First-principles data

- HF adsorbed on Si-terminated PtSi(011) (axes b < a < c) precovered with 5.7 F per nm², 1.58 nm² cell: rev-vdW-DF2 (remark: the surface itself rearranges; the layer rearranges into a lower form than its reference) F-H bond length of the adsorbed species 0.94 Å